formula	space group	functional	maximum refractive index n over all polarization directions	average Bi BEC [e]
TlBiTe2	R-3m	derived from perturbation theory for the dielectric response (r²SCAN)	4.91	6.94